Calculated properties

r2SCAN meta-GGA predicts that the (101) surface of Sc3NiGe2 (Pnma) has a r2SCAN E_ads(H₂O, molecular) of -1.21 eV.